r2SCAN meta-GGA gives Mg at the Σ3 (112)[1-10] symmetric tilt grain boundary in fcc Al (one solute atom per 0.78 nm²) (remark: not checked against measurements) a surface segregation energy from a substitutional site in bulk Al, solute left at its as-cleaved site (negative if bound) of -0.21 eV.